DFT results

compound & space group & case & method & remark & result \\
\hline
monoclinic HfO$_2$(-111) with hydroxyl coverages of 2.3 OH/nm² (terminal) and 2.3 OH/nm² (bridging) & - & reaction O-H* + O-Ga(OH)2* → (O)2Ga(OH)* + H2O (condensation; following O-H* + GaMe3 → O-GaMe2* + CH4 and then O-GaMe2* + H2O → O-GaMe(OH)* + CH4 and then O-GaMe(OH)* + H2O → O-Ga(OH)2* + CH4; the grafted Ga is bonded to one O and one OH of the surface), 1.31 nm² simulation cell & ωB97M-V//r²SCAN+rVV10 & not checked against measurements & net reaction energy to the desorbed, separated products 2.22 eV; E$_{rxn}$, adsorbed final state, no desorption 1.11 eV; energy of desorption of the gaseous product 1.12 eV \\
SiH$_3$Cl on EtCp-covered Ni/Si-terminated NiSi(111) (1.9 EtCp per nm²) & - & periodic surface cell of 1.54 square nanometres & rev-vdW-DF2 & an adsorbed state may be short-lived & adsorbate net charge from Bader charge analysis -0.20 e; adsorbate-induced work function change 0.23 eV; highest-frequency harmonic mode of the adsorbate 2106 cm^-1 \\
adsorbate-free Mo(110) & - & band of the rock of CH3 bonded to three Mo (the higher in wavenumber of 2 such; one mode per cell) at the reacting site after the step AlMe3 → AlMe2* + Me*, slab model with a cell area of 1.1 nm² & rev-vdW-DF2 & such values missed their lab check in r2SCAN+rVV10; the product may have lower forms & harmonic frequency 568 cm^-1 \\
regular Si atom (as a self-trapping site) near the interface of HfO2/SiO2 on Si(001) (model 2) & - & O-coordinated site (CN = 4) in a-HfO$_2$, d = 0.5 Å from interface 2, the first SiO$_2$/HfO$_2$ junction & TASK & one site in one model; shallow levels aren't counted & charge state stable for all Fermi levels in the Si band gap 0.00 e \\
indium zinc oxide (amorphous, 5 In per 1 Zn) & - & O atom (bonded to 3 In and 1 Zn at 2.07 to 2.29 Å), quenched, defect-free, sample ID 4 & HSE06 on r²SCAN geometries & such values missed their lab check; a learned potential made the glass & ¹⁷O quadrupolar coupling constant C_Q 3.16 MHz \\
IrO$_2$ & P4$_2$/mnm & Ga solute, rich limits from the elemental reference phases or the onset of spontaneous vacancy formation, neglecting secondary compound phases & optB86b-vdW on r²SCAN geometries & not checked against measurements & Ir-rich equilibrium activation enthalpy of interstitial diffusion, with its most stable site as the zero of energy 5.21 eV; O-rich equilibrium activation enthalpy of interstitial diffusion, with its most stable site as the zero of energy 8.05 eV \\
Mn in the symmetric tilt Σ3(111)/[1-10] GB of fcc Ir & - & one impurity atom per 0.77 nm² & DFT (PBEsol) & the same calculation in r2SCAN missed its lab check & segregation energy at the most stable site, relative to a substitutional site in bulk Ir (negative = favorable segregation) -0.10 eV \\
indium zinc oxide (amorphous, 1 In per 2 Zn) & - & In atom (with a share of the trapped electrons; neighbours O at 2.17, 2.20, 2.23, 2.24 and 2.24 Å; nearest metal Zn at 3.17 Å; 2.1 Å from the defect) at an O vacancy (charge 0; the missing O was bonded to 2 In and 2 Zn; nearest metals Zn at 1.7 Å, In at 2.1 Å, In at 2.1 Å, Zn at 2.7 Å and Zn at 3.3 Å) & r²SCAN ΔSCF & not checked against measurements; a learned potential made the glass; it may ionize in a larger cell & In 3d core-level binding energy shift relative to the In average in the defect-free film -0.07 eV \\